Calculated properties

According to r²SCAN, MnZrO3 (R-3, #148) has a total magnetic moment per atom of 0.00 μB/atom.
According to r²SCAN, Ti2SnSi3 (C2221) has an average volume per atom of 15.8 Å3/atom.
According to r²SCAN, Lu2O2S (P-3m1, #164) has an average volume per atom of 15.5 Å3/atom.
At the HSE level, CdZn3S4 (P-43m) shows an aa component of the lattice thermal conductivity tensor at room temperature (phonon Boltzmann equation, DFT-HSE06) of 16.43 W/mK, a bb component of the lattice thermal conductivity tensor at room temperature (BTE with HSE06 force constants) of 16.43 W/mK, a HSE06 lattice thermal conductivity κ_lat in the c direction at room temperature from the phonon Boltzmann equation of 16.43 W/mK, a mean free path above which phonons carry half of the heat at room temperature (Boltzmann transport, HSE06) of 256.6 nm, an average isotopically pure lattice thermal conductivity at room temperature (BTE, HSE06) of 17.28 W/mK and a fraction of the scattering of heat-carrying phonons arising from four-phonon (4ph) processes in an HSE06 Boltzmann transport calculation at room temperature of 17.6 %.
At the r²SCAN level, Pd5Al6 (Immm, #71) shows an intrinsic resistivity at 300 K of 13.6 μΩ·cm.
According to r²SCAN, ZrS (P4/nmm) (wavelength: 930, thickness: 10) has a redness (a*) of -2, a color coordinate b* of 6, a CIE 1976 a,b chroma of 7, a flat-surface absorptance averaged over the solar spectrum of 39 %, a visible light transmission (VLT) at 10 nm film thickness of 39 % and an energy width of the hyperbolic regime of 0.00 eV.
According to r²SCAN, Ba4Si23(100) surface (Pm-3n, #223) has a γ_surf of 0.51 J m⁻².
According to r²SCAN, Tm3InC (Pm-3m, #221) has a shear modulus μ of 79 GPa and an E-modulus of 184 GPa.